Q: What does r2SCAN with HSE06 band edges give for the cobalt interstitial in hexagonal lanthanum(III) oxide (remark: a lower state may be missing; a charge may not be stable; a further charge may be stable)?
A: The lower end of the stable charge-state range is -3 e.

Q: What does DD-RSH-CAM give for iron replacing zirconium in ordered PbZr<sub>0.5</sub>Ti<sub>0.5</sub>O<sub>3</sub> (No. 160) (remark: the carriers may be the host's own; a charge may not be stable; this method missed its lab check)?
A: The lower end of the stable charge-state range is -4 e.

Q: What does hybrid DFT (HSE06) give for tungsten replacing antimony in stibnite antimony(III) sulfide (No. 62) (Wyckoff position 4c, coordinated by 5 S at an average distance of 2.70 Å) (remark: the carriers may be the host's own)?
A: The lower end of the stable charge-state range is -2 e.

Task: estimate the hybrid DFT (HSE06) result for Ir on Zn's site in MgZnO2 (Pmc21) (an ordered alloy) (remark: a further charge may be stable; a charge may not be stable).
Answer: lower end of the stable charge-state range -1 e